Simulation summary

crystal  case  theory  remark  result
indium phosphide  P–Se defect pair (P$_\text{In}$–Se$_\text{P}$), ground-state structure at each charge state q  r²SCAN  the pair may not be bound  lowest principal elastic dipole moment at charge +2 and E$_{F}$ = E$_{v}$ (positive sign: defect expands the lattice) -3.4 eV; elastic dipole tensor, middle principal component, q = +2, E$_{F}$ at VBM, positive if the defect expands the lattice -3.4 eV; highest principal component of the elastic dipole tensor, P$_{max}$ (charge state +2, Fermi level at the valence band maximum, positive for expansion of the host) 7.7 eV
Si(110), with one H on each top Si atom  etch step (*Si)(*SiH)Si(OH)2 + H2O(g) + NH3(g) → (*Si)Si(OH)3 + *SiH2 + NH3(g) (H2O breaking the Si-Si chain bond, with NH3 as the proton's relay; once the site has reacted with 1 H2O), 1.25 nm² cell  rev-vdW-DF2//r2SCAN+rVV10  r2SCAN+rVV10 missed its lab check on barriers; a higher saddle may lie on the way; other bonds change too; the saddle covers only a later part of the step; the saddle covers only part of the step  reverse barrier height (from an intermediate state) 1.41 eV